Calculations on La2PdAg2 (space group Amm2) with r2SCAN yield an optical absorption per unit volume of a small spherical particle in water between 400 and 700 nm of 24 μm²/μm³ and an optical absorption per unit volume of a small spherical particle in water between 700 and 1350 nm of 6.6 μm²/μm³. Calculations on MgPdCuZn (space group F-43m) with r2SCAN yield an optical absorption per unit volume of a small spherical particle in water between 400 and 700 nm of 38 μm²/μm³ and an optical absorption per unit volume of a small spherical particle in water between 700 and 1350 nm of 0.62 μm²/μm³.